Calculated properties

DD-PBE0 on HSE06 geometries predicts that oxygen-site phosphorus in cubic indium sesquioxide (charge +2, spin 1/2, about C1 symmetry, nucleus: O with 1 P at 1.61 Å and 2 In at 2.25 to 2.26 Å, 1.61 Å from the atom with the most spin) (remark: this charge is never the stable one) has an isotropic ¹⁷O hyperfine constant A<sub>iso</sub> of -10.6 MHz, an anisotropic part b of the ¹⁷O hyperfine interaction (A∥ = a<sub>iso</sub> + 2b) of -18.5 MHz, a ¹⁷O quadrupolar coupling constant C<sub>Q</sub> of 6.30 MHz and a N↑ − N↓ in the atom's Voronoi cell of 0.103 electrons.

DD-PBE0 on HSE06 geometries gives tin-site gold in rutile stannic oxide (P4<sub>2</sub>/mnm, #136) (charge 0, spin 1/2, about C2h symmetry, nucleus: O with 2 Sn at 2.01 to 2.02 Å and 1 Au at 2.20 Å, 2.2 Å from the atom with the most spin, mean of 2 alike) an isotropic ¹⁷O hyperfine constant A<sub>iso</sub> of -103 MHz, an anisotropic part b of the ¹⁷O hyperfine interaction (A∥ = a<sub>iso</sub> + 2b) of -35.2 MHz, a ¹⁷O quadrupolar coupling constant C<sub>Q</sub> of 7.81 MHz and a N↑ − N↓ in the atom's Voronoi cell of 0.215 electrons.

DD-PBE0 on HSE06 geometries gives oxygen-site chlorine adjacent to aluminum-site zirconium in α-aluminium oxide (charge +1, spin 1/2, about C1 symmetry, nucleus: O with 3 Al at 1.85 to 2.04 Å and 1 Zr at 2.20 Å, 2.2 Å from the atom with the most spin) an isotropic ¹⁷O hyperfine constant A<sub>iso</sub> of -2.71 MHz, an anisotropic part b of the ¹⁷O hyperfine interaction (A∥ = a<sub>iso</sub> + 2b) of -3.32 MHz, a ¹⁷O quadrupolar coupling constant C<sub>Q</sub> of 2.36 MHz and a N↑ − N↓ in the atom's Voronoi cell of 0.036 electrons.

hybrid DFT (HSE06) gives zirconium-site vanadium in baddeleyite (zirconium oxide) (charge 0, spin 1/2, about C1 symmetry, nucleus: O with 1 V at 1.87 Å and 2 Zr at 2.09 to 2.18 Å, 1.87 Å from the atom with the most spin) an isotropic ¹⁷O hyperfine constant A<sub>iso</sub> of 4.30 MHz, an anisotropic part b of the ¹⁷O hyperfine interaction (A∥ = a<sub>iso</sub> + 2b) of -6.36 MHz, a ¹⁷O quadrupolar coupling constant C<sub>Q</sub> of -2.43 MHz, an asymmetry parameter η of 0.44, a N↑ − N↓ in the atom's Voronoi cell of 0.014 electrons and a s-orbital spin population in the atom's PAW sphere of -0.001 electrons.